First-principles data

Task: estimate the r2SCAN result for rhombohedral SrThO3 [R3c].
Answer: largest e33 over all crystal orientations 0.42 C m⁻², maximum longitudinal piezoelectric coefficient d33 6.8 pC/N, largest g33 over all crystal orientations 43.6 mV m/N, maximum shear-mode piezoelectric charge coefficient 7.7 pC/N, hydrostatic charge constant (dh) 1.1 pC/N and maximum thickness-mode coupling k_t² for longitudinal bulk acoustic waves 0.9 %